hybrid DFT (HSE06) run on La3Bi2Te [Immm], (010) surface, 9.8 Å film (remark: doubtful) finished: density of states within about 0.2 eV of the Fermi level = 0.253 states/eV per atom
r2SCAN+SOC run on monoclinic CsSbSn [C2/m] finished: density of states within about 0.2 eV of the Fermi level = 0.105 states/eV per atom
r2SCAN+SOC run on (100) orthorhombic IrLa4Ru surface [Cmmm], 9.4 Å film finished: density of states within about 0.2 eV of the Fermi level = 0.752 states/eV per atom
DFT-PBEsol run on (001) tetragonal AuPt surface [P4/nmm], 8.1 Å film finished: density of states within about 0.2 eV of the Fermi level = 1.147 states/eV per atom
DFT (r2SCAN) run on (110) tetragonal MgSe3Y2 surface [I4/mmm], 11.2 Å film finished: density of states within about 0.2 eV of the Fermi level = 0.386 states/eV per atom
hybrid DFT (HSE06) run on (100) orthorhombic NiScSi3 surface [Cmmm], 5.7 Å film finished: density of states within about 0.2 eV of the Fermi level = 0.318 states/eV per atom
hybrid DFT (HSE06) run on ordered In0.25Ga0.75, (100)-cut slab, about 8 Å thick ({110} on the underlying tetragonal axes) finished: density of states within about 0.2 eV of the Fermi level = 0.319 states/eV per atom
DFT (r2SCAN) run on Pd2Sn [Pnma], (010) surface, 6.5 Å film (remark: doubtful) finished: density of states within about 0.2 eV of the Fermi level = 0.579 states/eV per atom